With DFT (r2SCAN), we obtain for Cm₂O₂(CN₂) (P3̄m1) an atomic volume of 15.3 A^3/atom.